Computed values

Si2N2O [Cmc21], Al on Si's site next to a vacancy of O, charge -1, C1 symmetry by PBEsol at r²SCAN's lattice => ⟨d(Al–N)⟩ over 3 N neighbors of the defect Al 1.864 Å